Calculated properties

crystal & space group & system & theory & result & experiment \\
\hline
Ge$_2$Pd$_3$RuSi$_2$ & #99 & - & r2SCAN+SOC & density of electronic states g(E) within roughly 0.2 eV on either side of the Fermi level 0.182 states/eV per atom; max. atomic spin moment m$_s$ 0.587 μ_B; magnitude of the largest atomic orbital magnetic moment 0.019 μ_B & - \\
FeHfMnSn$_2$ & #119 & - & r2SCAN & elastic stiffness constant C$_{13}$ 82.02 GPa; elastic stiffness constant C$_{33}$ 140.8 GPa; elastic stiffness constant C$_{44}$ 41.51 GPa; max. atomic spin moment m$_s$ 3.667 μ_B; orbital moment of the most magnetic element 0.014 μ_B; Hill-averaged Poisson ratio 0.382 & - \\
C$_{10}$H$_{14}$O$_4$Pt & #2 & (001) biaxial strain, ε = +1% & HSE06 & calculated VBM–CBM gap 3.54 eV & - \\
Co$_3$Ir$_3$W$_2$ & #6 & - & MVS & net spin moment 0.40 μB/atom & - \\
scheelite-type samarium orthoarsenate & - & (001) biaxial strain, ε = +1.6% & PBEsol & unit cell dimension a 5.162 Å; c-axis length 11.14 Å; theoretical density 6.472 g/cm³; average nearest-neighbor distance 1.831 Å; strain perpendicular to the (001) plane -1.414 % & - \\
CsIO$_6$Pt & #149 & - & PBEsol & arithmetic mean of the Voigt and Reuss shear moduli 23.45 GPa; E$_{VRH}$ 61.76 GPa; elastic stiffness constant C$_{11}$ 148.3 GPa; elastic stiffness constant C$_{12}$ 77.40 GPa; elastic stiffness constant C$_{13}$ 20.27 GPa; elastic stiffness constant C$_{33}$ 57.58 GPa & - \\
MgAlGaHfO6 & R3 & - & r2SCAN & heat of formation -3.09 eV atom⁻¹ & - \\
post-perovskite diiron trioxide & - & (010) biaxial strain, ε = +2.4% & LDA & density of electronic states g(E) within roughly 0.2 eV on either side of the Fermi level 1.128 states/eV per atom; spin polarization P close to the Fermi level -38.09 %; max. atomic spin moment m$_s$ 3.691 μ_B & unstrained Fe2O3 (α, corundum, R-3c): ordered moment 5 μB (for Fe, approximate, neutron diffraction) \\